formula, space group, functional, hull distance [meV per atom], crystal binding energy relative to isolated atoms [eV atom⁻¹], mass density [g/cm3]
orthorhombic C2H2ClN3, No. 29, r²SCAN+rVV10, 265, 4.51, 1.84